DFT results

Calculations on an O atom (of a hydroxyl; neighbours In at 2.05 Å (which has 6 O), In at 2.12 Å (6 O); H at 0.978 Å; 0.98 Å from the defect) at interstitial H (charge +1; as a hydroxyl; nearest metals Ga at 2.3 Å, In at 2.5 Å, Zn at 2.5 Å, In at 2.8 Å and In at 3.4 Å) in amorphous InGaZnO4 (broadening = 1 eV, energy calibrated to expt. ZnO peak) with LAK with a full core hole on r2SCAN geometries (remark: not checked against measurements; a learned potential made the glass; includes a lasting rearrangement of the glass) yield a peak cross-section of the O K-edge absorption (1st of 2 peaks) of 0.79 Mb and a peak cross-section of the O K-edge absorption (2nd of 2 peaks) of 1.19 Mb.

With DFT (r2SCAN), we obtain for Cu on Ni's site in NiAl (space group Pm-3m) (CsCl type structure, 108-site supercell) a Bader charge of Cu of -1.44 e, a shortest Cu-Al distance of 2.51 Å, a displacement of Cu off the lattice site of 0.00 Å, a coordination number of Cu of 8, a relaxation volume of 1.8 Å³ and an isotropic value of the elastic dipole tensor of 2.0 eV.

With DFT-PBEsol, we obtain for Gd-doped tetragonal (P42/nmc) HfO2 with Gd on 6.25% of cation sites and compensating vacancies on 1.56% of O sites (Hf30Gd2O63 SQS supercell, one configuration, matched to the polar phase's (001) plane at 0% biaxial strain, own lowest-energy orientation) (remark: the same calculation in r2SCAN+rVV10 missed its lab check; the tetragonal cell is distorted, and is tetragonal only on average) an energy relative to the polar Pca21 film of 36.1 meV per formula unit.

With DFT (r2SCAN), we obtain for Ni_i in amorphous GeO2 (0 charge state, average over supercells) (remark: a learned potential made the glass) a Bader charge of Ni (at the start of migration) of 1.33 e, a net spin moment (at the start of migration) of 2 μB, a distance from Ni to its nearest atom (at the start of migration) of 1.86 Å and a strain energy of the glass (at the start of migration) of 5.77 eV.

With DFT-PBEsol, we obtain for wurtzite AlN co-doped with Li (2.08% of cation sites) and Ti (4.17% of cation sites) (σ = 0, Al45Ti2LiN48 SQS (one configuration), homogeneous P reversal, wurtzite → h-BN-like → inverted wurtzite) (remark: the same calculation in r2SCAN+rVV10 missed its lab check; real films switch at far lower fields) an intrinsic coercive field from the path's steepest slope (forward) of 21.8 MV/cm and an intrinsic coercive field from the path's steepest slope (backward) of 21.9 MV/cm.

Calculations on an N atom (bonded to 1 Al at 1.80 Å and 3 Ga at 1.90 to 1.96 Å; 1.9 Å from the defect's centre; 1.6 Å into the Al0.25Ga0.75N from the interface at the metal face (0001) of Al0.25Ga0.75N) at a Ga dangling bond (backed by three N) (charge +1; 0.7 Å into the Al0.25Ga0.75N from the interface at the metal face (0001) of Al0.25Ga0.75N) in a stack of SiO2 on the polar faces of Al0.25Ga0.75N with HSE06 ΔSCF (remark: atoms' shifts narrowly missed their lab check; one small model of the interface) yield a core-level N 1s binding-energy shift (relative to the same atom without the defect) of 0.53 eV.

Calculations on the band of the Si-H stretch of SiH bonded to three Si (5 modes per cell) at the reacting site before the step Si-H* + Ir(acac)3 → Si-Ir(acac)2* + Hacac on H-saturated Si(100)-2×1 (two H per dimer, one on each Si) (computational cell 1.2 nm² in area) with rev-vdW-DF2 (remark: not checked against measurements) yield an infrared intensity (per cell, field normal to the surface) of 86 km/mol.

With r2SCAN+rVV10, we obtain for a shorted parallel-plate capacitor made of (0001)-oriented WZ Ga0.67Sc0.33N and (001)-oriented, ruthenium-terminated RuAl electrodes (thickness 8 cation planes, zigzag-chain ordered alloy (minority cation), CsCl-type RuAl electrodes strained to the film's lattice, monodomain) (remark: not checked against measurements; an interface reacted) an out-of-plane electric field in the film (negative if it opposes the polarization) of -3.1 MV/cm.

With r2SCAN+rVV10, we obtain for the band of the Si-O stretch of OH bonded to Si (2 modes per cell) at the reacting site before the step O-H* + HfCl4 → O-HfCl3* + HCl on α-quartz SiO2(0001) covered with geminal silanols at a density of 9.7 nm⁻² (computational cell 1.4 nm² in area) (remark: such values missed their lab check in r2SCAN+rVV10) a harmonic wavenumber (intensity-weighted mean) of 938 cm-1 and a harmonic wavenumber with D in place of H of 942 cm-1.

Calculations on the band of the C-C stretch of CH bonded to two C and Hf (the lower in wavenumber of 2 such; 2 modes per cell) at the reacting site after the step O-H* + HfCp2Cl2 → O-Hf(C5H5)2Cl* + HCl on hydroxylated m-HfO2(-111) surface (OH coverage: 2.3 nm⁻² terminal, 2.3 nm⁻² bridging) (computational cell 1.3 nm² in area) with rev-vdW-DF2 (remark: not checked against measurements; the product may have lower forms) yield an infrared intensity (per cell, field normal to the surface) of 0.3 km/mol.

Calculations on an O atom (bonded to 3 Ga at 1.84 to 1.95 Å) in a-In–Ga–Zn–O with cation ratio In:Ga:Zn = 2:3:1 (no defects, quench #6) with DFT (r2SCAN) (remark: such values missed their lab check; a learned potential made the glass) yield a quadrupole coupling C_Q of ¹⁷O of 6.30 MHz and a field-gradient asymmetry η of 0.14.

With r2SCAN+rVV10, we obtain for a B atom (in BI; bonded to I, and to 3 Cu of the surface) of reacted BI3 (split into BI (on Cu) and 2 × I (on Cu)) on bare Cu(111) slab (adsorbed at a surface density of 1.14 × 10¹⁴ per cm²) (remark: other products may be lower) a bond length B-I of 2.10 Å, a shortest bond length B-Cu (to the surface) of 1.99 Å, a longest bond length B-Cu (to the surface) of 2.01 Å and a height above the adsorbate-free surface's top heavy atom of 1.4 Å.